Simulation summary

Within rev-vdW-DF2, the band of the Si-O stretch of OH bonded to Si (one mode per cell) at the reacting site after the step O-H* + GaMe3 → O-GaMe2* + CH4 on α-cristobalite SiO2(101) with 4.9 single silanols per nm² (1.6 nm² cell) (remark: not checked against measurements; the product may have lower forms) is found to have a per-cell infrared absorption intensity for light polarized normal to the surface of 49 km/mol.